First-principles data

compound; symmetry; system; theory; remark; result
ZrW3Si4; Pmm2, No. 25; +1% axial strain in the [010] direction; PET-OMAD-S (machine-learned potential); -; "energy relative to the unstrained structure 0.671 meV/atom; uniaxial stress σ (positive in tension) 0.785 GPa"
powellite (CaMoO4); -; -1.5% biaxial strain parallel to (001), zero out-of-plane strain; PET-MAD-S 1.6 (machine-learned potential); -; "energy relative to the unstrained structure 4.153 meV/atom; mean in-plane stress σ∥ (positive = tensile) -3.565 GPa"
TbLaTe6; -; sheet, +1.6% biaxial strain in its plane; PET-OMat-S (machine-learned potential); -; "energy relative to the unstrained structure 6.404 meV/atom; mean in-plane stress (σxx + σyy)/2 (negative in compression) 2.580 N/m"
Ba3Cd2As4; C2/m, No. 12; +1% equibiaxial strain in (100); PBE; -; "energy relative to the unstrained structure 1.467 meV/atom; mean in-plane stress σ∥ (positive = tensile) 0.794 GPa"
Mg7ZnO8; Cmmm; -2.25% uniaxial strain along [100]; LDA; -; "energy relative to the unstrained structure 5.023 meV/atom; uniaxial stress σ (positive in tension) -7.755 GPa"
SnPI; Cm, No. 8; under +2.25% shear between [010] and [001]; PET-MAD-S 1.6+D3(BJ) (machine-learned potential); -; "energy relative to the unstrained structure 0.869 meV/atom; σ_shear 0.430 GPa"
Sr2CuO2I2; I4/mmm, No. 139; -2.4% axial strain in the [110] direction; PBE+D3(BJ); -; "energy relative to the unstrained structure 4.669 meV/atom; uniaxial stress σ (positive in tension) -2.697 GPa"
PbTiO3; P4mm, No. 99; +2.4% equibiaxial strain in (001); vdW-DF-C09; -; "energy relative to the unstrained structure 12.55 meV/atom; mean in-plane stress σ∥ (positive = tensile) 6.880 GPa"
BiTe; P-3m1; +2.4% biaxial strain in the (0001) plane, other dimensions held; GFN1-xTB (tight binding); -; "energy relative to the unstrained structure 14.95 meV/atom; mean in-plane stress σ∥ (positive = tensile) 2.925 GPa"
CaHoPd2; Fm-3m, No. 225; +3% biaxial strain parallel to (001), zero out-of-plane strain; PBE; "not the ground state; doubtful: it includes the strain energy of another functional's geometry"; energy relative to the unstrained structure -11.65 meV/atom
Sr2HfTiO6; I4/m; +1.5% biaxial strain in the (001) plane; PBEsol; -; "energy relative to the unstrained structure 5.145 meV/atom; mean in-plane stress σ∥ (positive = tensile) 4.554 GPa"
PdTa2S3Se3; -; sheet, +2.4% uniaxial strain in its plane, at right angles to a shortest lattice vector; MACE-MPA-0 (machine-learned potential); -; "energy relative to the unstrained structure 5.254 meV/atom; uniaxial stress as force per unit width (positive for tension) 1.991 N/m"
GeSi3; P2/m; +2.4% biaxial strain in the (001) plane, other dimensions held; PBEsol; -; "energy relative to the unstrained structure 15.26 meV/atom; mean in-plane stress σ∥ (positive = tensile) 4.739 GPa"
GeSi3C4; P3m1; -0.5% biaxial strain in the (0001) plane; r2SCAN; -; "energy relative to the unstrained structure 1.051 meV/atom; mean in-plane stress σ∥ (positive = tensile) -3.046 GPa"
BaCaTi2O6; I-42m, No. 121; +3.6% biaxial strain parallel to (100), zero out-of-plane strain; rigid-ion Morse (force field); doubtful; "energy relative to the unstrained structure 36.43 meV/atom; mean in-plane stress σ∥ (positive = tensile) 12.23 GPa"
hcp Ru; -; -1% equibiaxial strain in (0001); GFN1-xTB (tight binding); -; "energy relative to the unstrained structure 4.167 meV/atom; mean in-plane stress σ∥ (positive = tensile) -5.091 GPa"
Hf3Zr2C4N; Cm; -3% biaxial strain in the (100) plane; PET-OMat-S (machine-learned potential); -; "energy relative to the unstrained structure 37.72 meV/atom; mean in-plane stress σ∥ (positive = tensile) -16.89 GPa"
Ca3Al2N4; C2/c, No. 15; +1% axial strain in the [001] direction; PBE; -; "energy relative to the unstrained structure 0.531 meV/atom; uniaxial stress σ (positive in tension) 1.348 GPa"
CdHfSi2O7; C2, No. 5; -0.8% equibiaxial strain in (100); PET-OMat-S (machine-learned potential); -; "energy relative to the unstrained structure 1.033 meV/atom; mean in-plane stress σ∥ (positive = tensile) -1.681 GPa"
HfNiSi2; Pmn21, No. 31; +0.75% equibiaxial strain in (001); PET-OMat-S (machine-learned potential); -; "energy relative to the unstrained structure 1.204 meV/atom; mean in-plane stress σ∥ (positive = tensile) 1.761 GPa"
half-Heusler YPtBi; -; +2% axial strain in the [111] direction; RPBE; -; "energy relative to the unstrained structure 2.934 meV/atom; uniaxial stress σ (positive in tension) 1.931 GPa"
shandite Ni3Pb2S2; -; +3% biaxial strain parallel to (0001), zero out-of-plane strain; r2SCAN; -; "energy relative to the unstrained structure 12.74 meV/atom; mean in-plane stress σ∥ (positive = tensile) 3.769 GPa"
InGaSSe; P-6m2; -3% uniaxial strain along [1-100]; PBE+D3; -; "energy relative to the unstrained structure 5.370 meV/atom; uniaxial stress σ (positive in tension) -2.130 GPa"
AlN; F-43m; +2% uniaxial strain along [001], other dimensions held; PBE; -; "energy relative to the unstrained structure 3.633 meV/atom; uniaxial stress σ (positive in tension) 5.611 GPa"